Computed values

Calculations on monoclinic (C$_4$H$_8$O$_2$)(Cl$_2$) (C2/m) with revPBE+D3 yield a net magnetic moment μ of 0.00 μB per atom.
With r2SCAN meta-GGA, we obtain for monoclinic Na$_4$AgWO$_6$ (C2/m) a net magnetic moment μ of 0.00 μB per atom.
Calculations on Ca2CoFeO6 (I4/m) with r²SCAN+U yield a net magnetic moment μ of 0.70 μB per atom.
With DFT (PBE), we obtain for Na3SbS4 (I-42m) a net magnetic moment μ of 0.00 μB per atom.
Calculations on monoclinic Rb$_4$V$_2$O$_7$ (C2/m) with r2SCAN meta-GGA yield a net magnetic moment μ of 0.00 μB per atom.
With r²SCAN+rVV10, we obtain for monoclinic K$_2$AuBr$_4$ (P2/m) a net magnetic moment μ of 0.00 μB per atom.
With r²SCAN+U, we obtain for triclinic Bi$_2$Ni$_6$O$_{11}$ (P$\bar{1}$) a net magnetic moment μ of 0.00 μB per atom.
Calculations on Th2S3-type titanium(III) oxide (Pnma) with r2SCAN meta-GGA yield a net magnetic moment μ of 0.00 μB per atom.
With HSE06 hybrid DFT, we obtain for NaMn2AsTe (P4mm) a net magnetic moment μ of 0.00 μB per atom.
Calculations on 2H-tantalum diselenide with optB86b-vdW yield a net magnetic moment μ of 0.00 μB per atom.
Calculations on tetragonal SiOBr$_2$ (P$\bar{4}$) with r2SCAN meta-GGA yield a net magnetic moment μ of 0.00 μB per atom.
With r²SCAN+D4, we obtain for POF3 (R-3m) a net magnetic moment μ of 0.00 μB per atom.
Calculations on LaLu3O6 (P63/m) with r²SCANh yield a net magnetic moment μ of 0.00 μB per atom.
Calculations on monoclinic Y$_2$Fe$_2$Ga$_2$C (C2/m) with r2SCAN meta-GGA yield a net magnetic moment μ of 0.00 μB per atom.
With r²SCAN+rVV10, we obtain for hexagonal La$_5$TiBi$_3$ (P6$_3$/mcm) a net magnetic moment μ of 0.00 μB per atom.
With DFT (PBE), we obtain for trigonal SrGa$_4$As$_4$ (P$\bar{3}$m1) a net magnetic moment μ of 0.00 μB per atom.